| Formula | Symmetry | System | Method | Remark | Midgap formation energy [eV] |
|---|---|---|---|---|---|
| Al3BC3 | P63cm | Si on B's site, site 4b at 1/3 2/3 0.26, in the growth that favours it most | r2SCAN with HSE06 band edges | further charges may be stable | 2.64 |
| Ba$_{3}$O$_{12}$SrW$_{2}$Zn$_{2}$ | R3m | V$_{O}$, 9b site (0.17, 0.83, 0.08), under growth conditions most favorable to the defect | r2SCAN with HSE06 band edges | further charges may be stable | -0.38 |